DFT results

the Mo Σ3(112) GB (O_i at site 2, O_Mo at the tight site, 2× cell) was studied in r2SCAN meta-GGA, where its segregation energy per defect equals -1.65 eV, its interfacial energy of the grain boundary equals -1.49 J m⁻², its excess volume Vex equals 0.698 Å and its specific resistance AR equals 0.8406 fΩ m².
Within PET-MAD (a learned potential), the Ru(10-11) GB with S_i at site 1 and S_Ru at the large-volume site is found to have a segregation energy per defect of -0.71 eV, an interfacial energy of the grain boundary of -1.33 J m⁻² and an excess volume Vex of 2.17 Å.
the Cu Σ11(332) grain boundary with C at interstitial sites 1 and 2 was studied in PET-MAD (a learned potential), where its segregation energy per defect equals -0.0927 eV, its interfacial energy of the grain boundary equals 0.669 J m⁻² and its excess volume Vex equals 0.400 Å.
a Σ3 (110) twist grain boundary in Mo with C at interstitial site 1 was studied in PET-MAD (a learned potential, grain ang: 20, relaxed ang: 15), where its segregation energy per defect equals -0.601 eV, its interfacial energy of the grain boundary equals 0.179 J m⁻² and its excess volume Vex equals 0.219 Å.
the Σ3(111) GB of Cu with S_i at site 1 and vacancies V_Cu at the loose site and the tight site (4× cell) was studied in PET-MAD (a learned potential), where its segregation energy per defect equals -0.441 eV, its interfacial energy of the grain boundary equals 0.786 J m⁻² and its excess volume Vex equals 1.10 Å.
a 4-fold supercell of the (10-11) grain boundary in ruthenium with oxygen atoms filling interstices 2 and 3 and replacing the host atom at the crowded site was studied in PET-MAD (a learned potential), where its segregation energy per defect equals -0.841 eV, its interfacial energy of the grain boundary equals -0.368 J m⁻² and its excess volume Vex equals 0.453 Å.
Within PET-MAD (a learned potential), Cu Σ5(310) GB + V_Cu (tight site, ×2 cell) is found to have a segregation energy per defect of -0.417 eV, an interfacial energy of the grain boundary of 1.25 J m⁻² and an excess volume Vex of 0.399 Å.
Within LDA (Quantum ESPRESSO, on a learned potential's structure), a Σ13(320) grain boundary in Ir with Cl for its roomy atom is found to have a segregation energy per defect of -2.87 eV.